Calculated properties

SOCl2 adsorbed on amorphous SiO2 with 4.1 OH per nm² (coverage 0.69 per nm², intact) was studied in r²SCAN+rVV10 (remark: one small patch, and a learned potential made the glass; the surface is metastable, as it has a lower form), where its shortest O-H···O hydrogen bond length, from surface H to acceptor O equals 1.89 Å, its largest Δd(S-Cl) on adsorption equals -0.022 Å and its largest Δd(S-O) on adsorption equals 0.014 Å.